First-principles data

[PBEsol ΔSCF on r2SCAN+rVV10 geometries] Ge(100)-(2×1) with the dangling bond of every dimer atom saturated by one H, Al atom (in C2H6Al; bonded to 2 C, and to Ge of the surface) of the adsorbed product of the step Ge-H* + AlMe3 → Ge-AlMe2* + CH4, coverage = 0.78/nm2 (remark: not checked against measurements; the product may have lower forms): Al 2p3/2 binding energy shift relative to Al bonded to 3 C in gas-phase trimethylaluminum = -1.37 eV
[PBEsol ΔSCF on r2SCAN+rVV10 geometries] amorphous Ta₂O₅ with 4.7 OH groups/nm², Al atom (in C2H6AlO; bonded to O and C, and to 2 O of the surface) of the adsorbed product of the step O-AlEt2* + H2O → O-AlEt(OH)* + C2H6 (earlier: AlEt3 monomer binds at O-H and loses Et as C2H6), coverage = 0.79/nm2 (remark: not checked against measurements; one small patch, and a learned potential made the glass; the surface is metastable, as it has a lower form; the product may have lower forms): Al 2p3/2 core-electron binding energy shift (ΔCEBE) from Al attached to 3 C in gaseous Al(C2H5)3 = -1.61 eV
[HSE06 ΔSCF on r2SCAN+rVV10 geometries] AlN(0001) surface with three F atoms per four surface Al atoms, surface Al atom (bonded to F and 3 N; 1.7 Å below the adsorbate-free surface's top heavy atom) beside intact adsorbed BCl3, coverage = 1.00/nm2 (remark: its lab check passed, but had no case like this; the slab has an unscreened polarization field; the slab's own field lowers the top's lines by roughly 0.55 eV against the substrate's; a bond of the surface opens): Al 2p3/2 CLS relative to the substrate component = -0.33 eV
[r2SCAN ΔSCF on r2SCAN+rVV10 geometries] pristine Cu₂O(111), Al atom (in CH3AlCl; bonded to C and Cl, and to 2 O of the surface) of reacted AlMe2Cl (split into CH3AlCl (on Cu and O) and CH3O (with O from the slab, with no bond to the surface)), coverage = 0.81/nm2 (remark: not checked against measurements; another termination may be more stable; the surface is metastable, as it has a lower form; other products may be lower): Al 2p3/2 core-level shift with respect to Al bound to 2 C and Cl in gaseous dimethylaluminum chloride = -1.06 eV, initial-state contribution to the Al 2p3/2 core-level shift relative to Al bonded to 2 C and Cl in gaseous AlMe2Cl = 0.65 eV, final-state part of the Al 2p3/2 binding-energy shift vs. Al bonded to 2 C and Cl in gas-phase AlMe2Cl = -1.71 eV
[r2SCAN ΔSCF on r2SCAN+rVV10 geometries] bare α-Al₂O₃ (0001) substrate, surface Al atom (bonded to 3 O, and to Se of the adsorbate; 0.3 Å above the adsorbate-free surface's top heavy atom) beside intact adsorbed H2Se, coverage = 0.73/nm2 (remark: its lab check passed, but had no case like this; at best metastable, as a reacted form is lower): Al 2p3/2 CLS relative to the substrate component = -0.16 eV, initial-state contribution to the Al 2p3/2 core-level shift relative to the substrate peak = -0.36 eV, Al 2p3/2 XPS shift due to final-state effects, measured from the substrate's own peak = 0.20 eV
[PBEsol ΔSCF on r2SCAN+rVV10 geometries] hydroxylated bixbyite In2O3(111), with 3.4 bridging OH per nm², Al atom (in AlCl2; bonded to 2 Cl, and to 2 O of the surface) of the adsorbed product of the step O-H* + AlCl3 → O-AlCl2* + HCl, coverage 0.56 per nm² (remark: not checked against measurements; the product may have lower forms): ΔBE(Al 2p3/2) vs. gas-phase AlCl₃ (reference Al bonded to 3 Cl) = -3.87 eV
[PBEsol ΔSCF on r2SCAN+rVV10 geometries] clean anatase TiO₂(101), Al atom (bonded to O and 2 C, and to O of the surface) of intact adsorbed AlMe2(OiPr), coverage = 0.86/nm2 (remark: not checked against measurements): Al 2p3/2 CLS (ref. Al bonded to O and 2 C in gas-phase DMAI) = -1.08 eV
[PBEsol ΔSCF on r2SCAN+rVV10 geometries] amorphous SiO₂ after drying, with 1.4 free OH/nm² and exposed, strained Si centers, Al atom (in C2H6Al; bonded to 2 C, and to 2 O of the surface) of the adsorbed product of the step O-H* + AlMe3 → O-AlMe2* + CH4, coverage = 0.69/nm2 (remark: not checked against measurements; one small patch, and a learned potential made the glass; the surface is metastable, as it has a lower form; the product may have lower forms): Al 2p3/2 binding energy shift relative to Al bonded to 3 C in gas-phase trimethylaluminum = -0.39 eV
[r2SCAN ΔSCF on r2SCAN+rVV10 geometries] hydroxylated (0001) surface of hexagonal La₂O₃ with 10.0 OH groups per nm², Al atom (in CH3Al; bonded to C, and to 3 O of the surface) of the adsorbed product of the step O-H* + O-AlMe2* → (O)2AlMe* + CH4 (earlier: AlMe3 monomer binds at O-H and loses Me as CH4), coverage = 0.83/nm2 (remark: not checked against measurements; one of several forms of this termination; the surface is metastable, as it has a lower form; the product may have lower forms; a little less sure, as it converged slowly): Al 2p3/2 binding energy shift relative to Al bonded to 3 C in gas-phase trimethylaluminum = -3.09 eV, final-state relaxation contribution to the Al 2p3/2 XPS shift relative to Al bonded to 3 C in the gas-phase AlMe3 molecule = -1.27 eV
[PBEsol ΔSCF on r2SCAN+rVV10 geometries] TiN(111), with a full layer of NH in the places of the next N, Al atom (in AlCl2; bonded to 2 Cl, and to 2 N of the surface) of the adsorbed product of the step N-H* + AlCl3 → N-AlCl2* + HCl, coverage 1.08 per nm² (remark: not checked against measurements; an idealized termination; the product may have lower forms): EB(Al 2p3/2) + Φ(adsorbate-free surface) − EB(Al 2p3/2 of Al bonded to 3 Cl in gas-phase AlCl₃) = -5.82 eV
[r2SCAN ΔSCF on r2SCAN+rVV10 geometries] bare (110)-oriented tungsten surface, Al atom (bonded to 3 C, and to 3 W of the surface) of intact adsorbed AlMe3, coverage = 0.88/nm2 (remark: not checked against measurements; at best metastable, as a reacted form is lower): core-level Al 2p3/2 binding-energy shift (relative to Al bonded to 3 C in gaseous AlMe3, after adding the adsorbate-free surface's work function) = -2.26 eV, initial-state part of the Al 2p3/2 shift (relative to Al bonded to 3 C in gaseous AlMe3, after adding the adsorbate-free surface's work function) = 0.79 eV, final-state (screening) part of the Al 2p3/2 shift (relative to Al bonded to 3 C in gaseous AlMe3, after adding the adsorbate-free surface's work function) = -3.05 eV
[PBEsol ΔSCF on r2SCAN+rVV10 geometries] β-Si₃N₄ (0001) covered by 6.0 F and 6.0 NH per square nanometre, Al atom (bonded to 3 C, and to F of the surface) of intact adsorbed AlMe3, coverage = 0.67/nm2 (remark: not checked against measurements; at best metastable, as a reacted form is lower): Al 2p3/2 binding energy shift relative to Al bonded to 3 C in gas-phase trimethylaluminum = -1.48 eV
[PBEsol ΔSCF on r2SCAN+rVV10 geometries] Si₀.₅Ge₀.₅(100) surface with OH bound to the Si atom and H to the Ge atom of each dimer, on alternating sides of the row, Al atom (in C2H6Al; bonded to 2 C, and to O of the surface) of reacted AlMe3 (split into C2H7AlO (with OH from the slab, with no bond to the surface) and CH3 (on Si)), coverage = 0.82/nm2 (remark: not checked against measurements; one random arrangement of the alloy; other products may be lower): Al 2p3/2 binding energy shift relative to Al bonded to 3 C in gas-phase trimethylaluminum = -1.61 eV
[PBEsol ΔSCF on r2SCAN+rVV10 geometries] Si(100)-(2×1) with the dangling bond of every dimer atom saturated by one Cl, Al atom (bonded to H and 2 C, and to Cl of the surface) of intact adsorbed AlHMe2, coverage = 0.85/nm2 (remark: not checked against measurements; at best metastable, as a reacted form is lower): core-level Al 2p3/2 binding-energy shift (relative to Al bonded to H and 2 C in gaseous AlHMe2) = -1.84 eV